DFT results

compound	space group	system	method	remark	result
ferroelectric orthorhombic hafnium oxide	-	Y_{Hf}–Sc_{Hf} center	hybrid DFT (HSE06)	the host may rearrange around Sc_Hf–Y_Hf(0)	binding energy of the complex for (Sc_{Hf}-Y_{Hf})^{0} formed from Sc_{Hf}^{0} + Y_{Hf}^{0} (positive = bound) 0.60 eV
InGaZnO4 (IGZO)	#10	V_{Ga}–W_{In} center, ordered alloy phase	hybrid DFT (HSE06)	W_In–v_Ga can rearrange into a lower defect; W_In(+3) may not be converged; v_Ga(-2) can rearrange into a lower defect; v_Ga can rearrange into a lower defect	binding energy of the complex for (W_{In}-V_{Ga})^{+} formed from W_{In}^{3+} + V_{Ga}^{2-} (positive = bound) 2.41 eV
KV(HPO3)2	#36	point defect v_{O}^{0}, Wyckoff position 8b (0.24, 0.25, 0.7), in the O-rich limit	r2SCAN+U	-	change in net magnetic moment 0.0 μB
B0.946Al0.054N	#194	statistically disordered mixed crystal	r2SCAN+rVV10	The cell didn't keep the structure that is given, since its atoms moved up to 1.0 Å from their sites, so its values are those of a distorted form	E_f -1.36 eV atom⁻¹
Sr2CdWO6(001) surface	#14	terminated by half a plane of Sr over O	DFT (r2SCAN)	-	surface LUMO depth below the bulk conduction band minimum 0.43 eV; tensile surface stress τ averaged over in-plane directions 0.5 N/m
NbBe12(101) surface	#139	terminated by half a plane of Be over NbBe4	DFT (r2SCAN)	-	electron work function 4.65 eV
LaIr5	P6/mmm	(11-20) surface, ending in half a plane of Ir over LaIr3	DFT (r2SCAN)	-	surface relaxation Δz of the outer Ir atoms (relative to the slab center, outward positive) -0.20 Å
4H-silicon carbide	-	point defect Sc_{Si}	hybrid DFT (HSE06)	shallow levels aren't counted	highest stable q 0 e; minimum stable charge -1 e